DFT results

We ran DFT-PBE on η-AuSn4 (space group No. 68) ((100) plane strained biaxially by -1.2%) and found that its largest Sn–ligand distance in the first coordination shell is 3.083 angstrom and its lattice strain perpendicular to the (100) planes is 1.312 %.
We ran DFT-PBE on intermetallic Pd3Ag3Sn2 (space group No. 25) ((001) plane strained biaxially by +2%) and found that its largest Sn–ligand distance in the first coordination shell is 3.025 angstrom and its lattice strain perpendicular to the (001) planes is -2.539 %.
We ran DFT-PBEsol on Sn2GeSi5 (space group Cm) (+1.6% uniaxial strain along [001]) and found that its largest Sn–ligand distance in the first coordination shell is 2.697 angstrom and its average transverse strain is -0.460 %.
We ran DFT-PBE on Ge3N8SiSn2 (space group No. 6) ((001) plane strained biaxially by -1%) and found that its largest Sn–ligand distance in the first coordination shell is 2.109 angstrom and its lattice strain perpendicular to the (001) planes is 0.651 %.
When intermetallic Pt3Zn3Sn2 (space group No. 6) (uniaxial strain ε = -0.8% along [010]) is calculated with DFT-PBE, the largest Sn–ligand distance in the first coordination shell is 3.043 angstrom and the average transverse strain is 0.361 %.
We ran PBE+D3(BJ) on SSeSn (space group No. 8) (uniaxial strain ε = -1% along [010]) and found that its largest Sn–ligand distance in the first coordination shell is 2.718 angstrom.
We ran DFT-PBEsol on Sr2SnZrO6 (strontium tin zirconium oxide) (space group No. 25) (8 GPa) and found that its largest Sn–ligand distance in the first coordination shell is 2.030 angstrom and its relative volume change is -4.463 %.
We ran DFT-PBE on Ti2Sn3O10 (titanium tin oxide) (space group No. 65) and found that its largest Sn–ligand distance in the first coordination shell is 2.118 angstrom.
When GeHf2O8Sn (space group No. 71) (10 GPa) is calculated with DFT-PBEsol, the largest Sn–ligand distance in the first coordination shell is 2.079 angstrom and the relative volume change is -4.213 %.
When intermetallic Ag3Cu3Sn2 (space group No. 25) ((001) plane strained biaxially by -2%) is calculated with DFT (r2SCAN), the largest Sn–ligand distance in the first coordination shell is 3.027 angstrom and the lattice strain perpendicular to the (001) planes is 2.835 %.
We ran DFT (r2SCAN) on SnSi7 (tin silicide) (space group No. 38) ((001) plane strained biaxially by +2%) and found that its largest Sn–ligand distance in the first coordination shell is 2.555 angstrom and its lattice strain perpendicular to the (001) planes is -1.526 %.
When GeN8Si2Sn3 (space group No. 6) ((001) plane strained biaxially by +3%) is calculated with DFT-PBEsol, the largest Sn–ligand distance in the first coordination shell is 2.087 angstrom and the lattice strain perpendicular to the (001) planes is -2.560 %.